DFT results

formula & system & method & remark & result \\
\hline
pristine Mo(110) & reaction TaCl5 → TaCl4* + Cl* at a full inhibitor layer of (dimethylamino)trimethylsilane (bound by SiMe3(NMe2) → SiC5H14N* + ½ H2; 2.0 per nm²), 1.54 nm² cell & rev-vdW-DF2//r2SCAN+rVV10 & not checked against measurements; the inhibitors move aside, over an unknown barrier & reaction energy from the separated reactants to the adsorbed products -3.72 eV \\
the reaction CHCHCCH2O* + O* → CHCHCCHO* + OH* on Ru(10-15) & - & RPBE//rev-vdW-DF2 & not checked against measurements & ΔE_rxn (species adsorbed separately) -0.08 eV \\
surface reaction HI* + Cl* → HCl* + I* on the Cu(111) surface & - & optB88-vdW//rev-vdW-DF2 & not checked against measurements & ΔE_rxn (species adsorbed separately) -0.46 eV \\
the reaction CH2NCH* → CHNCH* + H* on Ir(111) & - & rev-vdW-DF2 & not checked against measurements & ΔE_rxn (species adsorbed separately) 0.29 eV \\
a-TiO₂ with a surface OH coverage of 4.1 per nm² & reaction O-H* + MoO2Cl2 → O-MoO2Cl* + HCl at a full inhibitor layer of ethanol (bound by EtOH + OH* → C2H5O* + H2O; 4.1 per nm²), less one molecule per cell,, 1.46 nm² cell & ωB97M-V//r2SCAN+rVV10 & not checked against measurements; one patch of a glass that a learned potential made & ΔE_rxn (separated reactants → separated products) 0.27 eV \\
amorphous HfO2 with 6.7 OH per nm² & reaction O-H* + MoCl5 → O-MoCl4* + HCl at a full inhibitor layer of butylphosphonic acid (bound by BuPO3H2 + OH* → PC4H10O3* + H2O; 3.3 per nm²), 1.19 nm² cell & HSE06-D3(BJ)//r2SCAN+rVV10 & not checked against measurements; one patch of a glass that a learned potential made; the separated products may be too high & ΔE_rxn (separated reactants → separated products) -0.95 eV \\
decomposition of chemisorbed or physisorbed CH₃C(CH₃)CH₃ to surface-bound CH₃C(CH₂)CH₃ and H on N/Ti-terminated TiN(100) & - & RPBE//rev-vdW-DF2 & not checked against measurements & ΔE_rxn (species adsorbed separately) 0.56 eV \\
hydroxylated (0001) surface of α-Al₂O₃ with a bridging OH density of 15.3 nm⁻² & reaction O-H* + O-AlMe2* → (O)2AlMe* + CH4 (later ligand exchange; following O-H* + AlMe3 → O-AlMe2* + CH4; the grafted Al is bonded to one O and one OH of the surface), 1.37 nm² cell & HSE06-D3(BJ)//r2SCAN+rVV10 & not checked against measurements & E_rxn to fully separated products -0.98 eV; reaction energy, final state = products on the surface before desorption -1.18 eV; energy of desorption of the gaseous product 0.21 eV \\
bare (001) face of TiSi₂ in the C54 structure (Strukturbericht notation) & reaction Hf(NMe2)4 → C8H23HfN4* + H* (by C-H scission; Hf(NMe2)4 = tetrakis(dimethylamido)hafnium) at a full inhibitor layer of 3-hexyne (bound by hexyne → C6H9* + H*; 2.6 per nm²), 1.57 nm² cell & r2SCAN+rVV10 & not checked against measurements; a product has no bond to the surface, and might desorb; the slab has a lower form & reaction energy from the separated reactants to the adsorbed products 0.64 eV \\
elementary step CCHCHCHC* + * → CHCHCHC* + C* on Rh(111) & - & optB88-vdW//rev-vdW-DF2 & not checked against measurements & ΔE_rxn (species adsorbed separately) 0.71 eV \\
surface step WHO₂Cl* + H* → WO₂Cl* + H₂* on the (110) face of tungsten & - & RPBE//rev-vdW-DF2 & this method puts whole depositions too far uphill & ΔE_rxn (species adsorbed separately) 0.44 eV \\
dissociation of adsorbed CH₂N into HCN* and H* on Al-terminated RuAl(100) & - & r2SCAN+rVV10//rev-vdW-DF2 & not checked against measurements & ΔE_rxn (species adsorbed separately) 0.33 eV \\
scission of SiI₂* into SiI* and I* on Si-terminated MnP-type RhSi(011) (cell axes ordered b < a < c) & - & optB88-vdW//rev-vdW-DF2 & not checked against measurements & ΔE_rxn (species adsorbed separately) 0.04 eV \\
clean Si(001)-(2×1) apart from the reaction site & reaction Cl* + H* → HCl(g) (recombinative desorption) at the two atoms of one dimer (Si-Cl and Ge-H), 2.36 nm² cell & r2SCAN+rVV10 & not checked against measurements & E_rxn to fully separated products 2.49 eV \\
amorphous Si₃N₄, surface groups: 4.3 NH₂/nm² + 4.3 NH/nm² & reaction N-H* + GeH4 → N-GeH3* + H2, 1.16 nm² cell & rev-vdW-DF2//r2SCAN+rVV10 & not checked against measurements; its edge-sharing tetrahedra may be unusually reactive; one patch of a glass that a learned potential made; the slab has a lower form & reaction energy from the separated reactants to the adsorbed products -0.11 eV; ΔE_rxn (separated reactants → separated products) -0.01 eV; energy required to desorb the gaseous product 0.10 eV \\
bare Pt(111) & reaction Hf(NEtMe)4 → Hf(NEtMe)3* + NEtMe* (Hf(NEtMe)4 = tetrakis(ethylmethylamido)hafnium), 1.07 nm² cell & r2SCAN+rVV10 & not checked against measurements; its electronic state is in doubt & reaction energy from the separated reactants to the adsorbed products -4.09 eV \\